{"formula": "MoSn2O6", "sg": "P42/mnm", "case": "(001) surface, 14.6 Å film", "xc": "HSE06", "remark": "doubtful", "electron affinity [eV]": 4.0}
{"formula": "RbIn4I5", "case": "(100) film, about 11 Å thick ({310} on the underlying cubic axes), with Au for the outermost In", "xc": "HSE06", "electron affinity [eV]": 3.0}
{"formula": "RhGaSe3", "sg": "P21/m", "case": "two-dimensional crystal, 2-layer slab", "xc": "HSE06+D3", "electron affinity [eV]": 4.4}
{"formula": "In3GaAl2N6(100) slab", "sg": "C2", "case": "14.9 Å thick film", "xc": "r2SCAN", "electron affinity [eV]": 4.2}
{"formula": "Ba2BiNbO6(010) slab", "sg": "C2/m", "case": "12.0 Å thick film", "xc": "PBEsol", "electron affinity [eV]": 2.6}
{"formula": "InTaO3", "sg": "C2/m", "case": "(110) surface, 12.5 Å film", "xc": "MS1", "electron affinity [eV]": 3.7}
{"formula": "Mn2GeI6", "sg": "P-31m", "case": "two-dimensional crystal, 2-layer slab", "xc": "LDA+U", "remark": "not the ground state", "electron affinity [eV]": 3.6}
{"formula": "Mg2AgAlSe4(100) slab", "sg": "I-42m", "case": "8.9 Å thick film", "xc": "HSE06", "electron affinity [eV]": 4.4}